Computed values

r2SCAN predicts that ordered FeSi₁.₂₅Ge₀.₇₅ [C2] has a polycrystalline transverse sound velocity of 3.802 km s⁻¹ and a ΘD (elastic) of 508.1 K. PET-OMat-S (machine-learned potential) predicts that Al₂In₆N₄AsP₃ [Cm] has a polycrystalline transverse sound velocity of 2.125 km s⁻¹ and a ΘD (elastic) of 254.8 K.